DFT results

Crystal	Case	Theory	Remark	Result
subsurface C_i in NiSi₂(111) (Si termination)	energetically most favourable site 2.58–5.16 Å into the slab, at 2.0 C atoms per square nanometre	rev-vdW-DF2	a whole plane shifted sideways, so it may depend on the slab's size	h_C above the clean-surface top atomic plane -4.61 Å; shortest d(C–Si) 1.80 Å; shortest d(C–Ni) 1.90 Å; C Bader charge -2.16 e
C in place of one Rh atom in the top plane of the stepped Rh(211) surface	C relaxes off the site	rev-vdW-DF2	-	h_C above the clean-surface top atomic plane -0.56 Å; off-site displacement of C 1.90 Å; shortest d(C–Rh) 1.92 Å; C Bader charge -0.42 e; maximum host-atom displacement Δr_max 0.12 Å
substitutional C on the Si site 4.6 Å below the Si/Ti-terminated C54-TiSi₂(131) surface	lattice constants ordered a < b < c, carbon displaced from the site upon relaxation	rev-vdW-DF2	-	h_C above the clean-surface top atomic plane -4.42 Å; off-site displacement of C 1.63 Å; shortest d(C–Si) 1.94 Å; C Bader charge -2.25 e; maximum host-atom displacement Δr_max 0.22 Å